* InGaZnO4 quenched into the amorphous state at 3 K ps⁻¹, O atom (bonded to 1 Ga and 3 Zn; 2.63 Å from the defect) at interstitial H (charge -1; as H on metal; nearest metals Ga at 1.6 Å, Zn at 2.0 Å, Ga at 2.7 Å, Ga at 2.8 Å and Zn at 3.0 Å): DFT (r2SCAN) (remark: such values missed their lab check; a learned potential made the glass; usually not the lowest form at this charge) quadrupole coupling C_Q of ¹⁷O 2.64 MHz, field-gradient asymmetry η 0.68